Computed values

At the r²SCAN level, a neutral sodium vacancy (V_Na) in Na2RuF6 [P-31m, #162] (27-atom cell) shows a density of states within about 0.4 eV of the Fermi energy of 0.201 states/eV per atom, a spin polarisation near the Fermi level of -100 %, a total magnetic moment per cell of 7 Bohr magnetons and a max. atomic spin moment m$_{s}$ of 1.494 Bohr magnetons.
According to LDA, a neutral molybdenum monovacancy (V$_{Mo}$) (site 4 of 4) in cubic Nb$_{3}$Mo$_{13}$ [Pm$\bar{3}$m, cubic] (cell size N$_{atoms}$ = 32) (remark: doubtful) has a density of states within about 0.4 eV of the Fermi energy of 0.646 states/eV per atom.
According to r2SCAN+SOC, Cu substituting for Mg in MgTi3C [Pm-3m] (1 in 7) has a density of states within about 0.4 eV of the Fermi energy of 0.584 states/eV per atom.
According to LDA, tetragonal Ti$_{4}$Nb$_{3}$WCu$_{4}$ [I4mm, tetragonal] has a density of states within about 0.4 eV of the Fermi energy of 0.834 states/eV per atom.
According to MS-B86bl, a mercury dopant on an indium site (Hg$_{In}$) in tetragonal MgSc$_{2}$In [P4/mmm, tetragonal] (substitution level 1/8) (remark: doubtful: the average over energy may be far from the value at the Fermi level itself, and can even change the other way) has a density of states within about 0.4 eV of the Fermi energy of 0.817 states/eV per atom.
At the r²SCAN level, Bi substituting for Ge in Si3C2Ge [P2] (1 in 4) shows a density of states within about 0.4 eV of the Fermi energy of 0.080 states/eV per atom.
According to SG4, a tantalum dopant on a vanadium site (Ta$_{V}$) in tetragonal Ti$_{2}$V$_{2}$GeSi [P4mm, tetragonal] (substitution level 1/8) has a density of states within about 0.4 eV of the Fermi energy of 0.599 states/eV per atom.
According to HSE06, trigonal SrMgZn [P31m, trigonal] has a density of states within about 0.4 eV of the Fermi energy of 0.646 states/eV per atom.
According to GAM, a neutral Si vacancy (next to 2 Hf, 2 Si and 4 Ti) in HfTi2VSi8 [P1] (36-atom cell) has a density of states within about 0.4 eV of the Fermi energy of 0.373 states/eV per atom.
According to PBEsol, a platinum dopant on a ruthenium site (Pt$_{Ru}$) (7-fold site) in trigonal Ru$_{3}$Co$_{4}$Ge$_{2}$Si$_{2}$ [P3m1, trigonal] (substitution level 1/9) has a density of states within about 0.4 eV of the Fermi energy of 0.977 states/eV per atom, a spin polarisation near the Fermi level of -11.50 % and a max. atomic spin moment m$_{s}$ of 1.325 Bohr magnetons.
At the HSE06 level, a gold dopant on a cobalt site (Au$_{Co}$) in B2 CoSi (12.5% Au substitution) shows a density of states within about 0.4 eV of the Fermi energy of 0.252 states/eV per atom, a spin polarisation near the Fermi level of 28.95 %, a total magnetic moment per cell of 7.472 Bohr magnetons and a max. atomic spin moment m$_{s}$ of 1.221 Bohr magnetons.
According to HSE06, Au substituting for Pt in MgLaPtGe2 [I-4m2] (1 in 5) has a density of states within about 0.4 eV of the Fermi energy of 0.182 states/eV per atom.